First-principles data

germanium interstitial in amorphous TiB2, inserted into the largest voids, then relaxed, average over sites; PBEsol on r2SCAN geometries (remark: the same calculation in r2SCAN missed its lab check; a learned potential made the glass; other atoms move most in some hops; the glass settled further at some sites; an estimate, as the glass settled further at some sites; some hops end in hardly any well; some hops don't start from their lowest state; single hops understate the barrier to diffusion); solution energy at the easiest hop's saddle (against bulk Ge): 2.69 eV
phosphorus interstitial in amorphous Ti37Al27C36, inserted into the largest voids, then relaxed, average over sites; r2SCAN meta-GGA (remark: this method missed its lab check; a learned potential made the glass; an estimate, as the glass settled further at some sites; single hops understate the barrier to diffusion); solution energy at the easiest hop's saddle (against bulk P): 0.59 eV
tungsten interstitial in amorphous W2C, inserted into the largest voids, then relaxed, average over sites; r2SCAN meta-GGA (remark: this method missed its lab check; a learned potential made the glass; the glass settled further at some sites; an estimate, as the glass settled further at some sites; a lower path may be missing; some hops don't start from their lowest state; single hops understate the barrier to diffusion); solution energy at the easiest hop's saddle (against bulk W): 3.18 eV
an extra Li atom in amorphous Ru50Ti50, relaxed from the largest voids, mean over sites; RPBE on r2SCAN geometries (remark: not checked against measurements; a learned potential made the glass; some hops don't start from their lowest state); solution energy at the easiest hop's saddle (against bulk Li): 1.31 eV
an extra Pd atom in amorphous WN, relaxed from the largest voids, mean over sites; PBEsol on r2SCAN geometries (remark: the same calculation in r2SCAN missed its lab check; a learned potential made the glass; an estimate, as the glass settled further at some sites; the glass settled further at some sites; other atoms move most in some hops; single hops understate the barrier to diffusion); solution energy at the easiest hop's saddle (against bulk Pd): 2.09 eV
indium interstitial in amorphous W2C, inserted into the largest voids, then relaxed, average over sites; RPBE on r2SCAN geometries (remark: the same calculation in r2SCAN missed its lab check; a learned potential made the glass; an estimate, as the glass settled further at some sites; single hops understate the barrier to diffusion); solution energy at the easiest hop's saddle (against bulk In): 4.78 eV
zinc interstitial in amorphous Ru72B28, inserted into the largest voids, then relaxed, average over sites; r2SCAN meta-GGA (remark: not checked against measurements; a learned potential made the glass; some hops end in hardly any well); solution energy at the easiest hop's saddle (against bulk Zn): 2.21 eV
molybdenum interstitial in amorphous W2C, inserted into the largest voids, then relaxed, average over sites; RPBE on r2SCAN geometries (remark: the same calculation in r2SCAN missed its lab check; a learned potential made the glass; an estimate, as the glass settled further at some sites; single hops understate the barrier to diffusion); solution energy at the easiest hop's saddle (against bulk Mo): 3.40 eV
lithium interstitial in amorphous W36Si14N50, inserted into the largest voids, then relaxed, average over sites; r2SCAN meta-GGA (remark: this method missed its lab check; a learned potential made the glass; an estimate, as the glass settled further at some sites; single hops understate the barrier to diffusion); solution energy at the easiest hop's saddle (against bulk Li): -0.40 eV
gold interstitial in amorphous W50Si20N30, inserted into the largest voids, then relaxed, average over sites; r2SCAN meta-GGA (remark: this method missed its lab check; a learned potential made the glass; an estimate, as the glass settled further at some sites; single hops understate the barrier to diffusion); solution energy at the easiest hop's saddle (against bulk Au): 3.11 eV
tungsten interstitial in amorphous Ta2N, inserted into the largest voids, then relaxed, average over sites; RPBE on r2SCAN geometries (remark: the same calculation in r2SCAN missed its lab check; a learned potential made the glass; the glass settled further at some sites; a lower path may be missing; an estimate, as the glass settled further at some sites; single hops understate the barrier to diffusion); solution energy at the easiest hop's saddle (against bulk W): 2.62 eV
boron interstitial in amorphous Ta2N, inserted into the largest voids, then relaxed, average over sites; RPBE on r2SCAN geometries (remark: the same calculation in r2SCAN missed its lab check; a learned potential made the glass; some hops end in hardly any well; an estimate, as the glass settled further at some sites; single hops understate the barrier to diffusion); solution energy at the easiest hop's saddle (against bulk B): 0.80 eV
bismuth interstitial in amorphous Ta50Si20N30, inserted into the largest voids, then relaxed, average over sites; PBEsol on r2SCAN geometries (remark: the same calculation in r2SCAN missed its lab check; a learned potential made the glass; an estimate, as the glass settled further at some sites; single hops understate the barrier to diffusion); solution energy at the easiest hop's saddle (against bulk Bi): 4.51 eV
gallium interstitial in amorphous TaN, inserted into the largest voids, then relaxed, average over sites; r2SCAN meta-GGA (remark: this method missed its lab check; a learned potential made the glass; the glass settled further at some sites; an estimate, as the glass settled further at some sites; single hops understate the barrier to diffusion); solution energy at the easiest hop's saddle (against bulk Ga): 3.08 eV
palladium interstitial in amorphous Cu50Zr50, inserted into the largest voids, then relaxed, average over sites; PBEsol on r2SCAN geometries (remark: not checked against measurements; a learned potential made the glass; other atoms move most in some hops); solution energy at the easiest hop's saddle (against bulk Pd): -0.06 eV